{"compound": "MgMnSi", "space_group": "P4/nmm", "system": "(100) surface, 7.6 Å film", "method": "PBEsol+DMFT", "maximum PM-phase persistent d-shell moment [μB]": 2.852, "largest equal-time local magnetic moment of any d shell [μB]": 3.133}
{"compound": "gallium(II) sulfide", "space_group": "Pnnm", "system": "point defect V_Ga×, sulfur-rich, 64 atoms/cell", "method": "PBEsol", "formation energy [eV]": 1.94}
{"compound": "Cu₂InSe₂S", "space_group": "Cc", "system": "point defect V_Se× (next to 3 Cu and 1 In), vs. pure elements, 36 atoms/cell", "method": "HSE06", "remark": "doubtful: it includes the strain energy of another functional's geometry", "formation energy [eV]": 0.87}
{"compound": "intermetallic SrNiSn₃", "space_group": "I4mm", "method": "r²SCAN+SOC", "electronic DOS in a window of about ±0.4 eV centered on the Fermi energy [states/eV per atom]": 0.334}
{"compound": "intermetallic TiRu", "system": "thin (110)-oriented layer, around 9 angstroms thick, outermost titanium swapped out for iron", "method": "WC", "electronic DOS in a window of about ±0.2 eV centered on the Fermi energy [states/eV per atom]": 0.804, "spin polarization near EF [%]": -28.61, "largest single-site spin moment (m_max) [μB]": 2.894}
{"compound": "BaRu2Sb2", "space_group": "Fmmm", "method": "HSE06", "electronic DOS in a window of about ±0.4 eV centered on the Fermi energy [states/eV per atom]": 0.283}
{"compound": "SrPdP (strontium palladium phosphide)", "space_group": "P6₃/mmc", "system": "(112̄0)-oriented surface, t_film = 10.2 Å", "method": "r2SCAN", "average nearest-neighbor distance [Å]": 2.607, "separation of the film's two opposite outermost atomic planes [Å]": 8.284, "minimum atomic pair distance r_min [Å]": 2.294}
{"compound": "MnSe₂O₅", "space_group": "C2/c", "system": "point defect Seᵢ×, 32-atom host supercell", "method": "LDA", "cell spin magnetic moment [μB]": 20, "largest single-site spin moment (m_max) [μB]": 4.783}
{"compound": "intermetallic HfFe₄Al", "space_group": "F4̄3m", "system": "point defect W_Hf, substituted fraction x = 1/4", "method": "PBEsol+DMFT", "maximum PM-phase persistent d-shell moment [μB]": 1.102, "largest equal-time local magnetic moment of any d shell [μB]": 2.051}
{"compound": "intermetallic Au₄Ag", "space_group": "C2/m", "system": "point defect In_Au, substituted fraction x = 1/24", "method": "PBEsol", "energy of substitution [eV]": -0.43}
{"compound": "ruthenium monoboride", "space_group": "P6₃/mmc", "method": "r2SCAN", "a [Å]": 2.855, "length of lattice vector c [Å]": 5.744, "theoretical density [g/cc]": 9.164, "average nearest-neighbor distance [Å]": 2.186, "minimum atomic pair distance r_min [Å]": 2.186}
{"compound": "tantala", "space_group": "Cmmm", "system": "Ta-site vanadium, substituted fraction x = 1/8", "method": "r2SCAN", "energy of substitution [eV]": 2.58}
{"compound": "SrHfO3", "space_group": "Cmcm", "system": "Na substituting for Sr (8-fold site), 1 in 8", "method": "PBEsol", "calculated largest energy gap near the Fermi level [eV]": 4.122, "calculated gap between the highest occupied and lowest unoccupied levels [eV]": 0.000, "lab value": "undoped SrHfO3 (cubic perovskite, Pm-3m): band gap 6.1 eV"}
{"compound": "Hf3Zr2C5", "space_group": "I4/mmm", "method": "PBEsol", "compression modulus [GPa]": 244}
{"compound": "intermetallic Pd₂In₃", "space_group": "P3̄m1", "system": "point defect Be_Pd, substituted fraction x = 1/18", "method": "mBEEF", "remark": "doubtful: it includes the strain energy of another functional's geometry", "energy of substitution [eV]": 1.95}
{"compound": "ordered Al₁.₅Ga₂.₅C₃", "space_group": "Pm", "method": "r2SCAN", "directionally averaged hole effective mass (harmonic mean) [m0]": 0.452, "median photon energy of the optical transitions [eV]": 5.542, "enthalpy of mixing ΔH_mix from the R3̄m end members Al₄C₃ and Ga₄C₃ [meV/atom]": 10.39}